Computed values

| Compound | Space group | System | Theory | Work function [eV] |
|---|---|---|---|---|
| Co₂FeB | - | (010) thin film, thickness ~10 Å, Mn replacing the outermost Co atoms | r2SCAN meta-GGA | 3.77 |
| UNi2Sn | Fm-3m | (110) surface, 4.5 Å film | r2SCAN meta-GGA | 3.52 |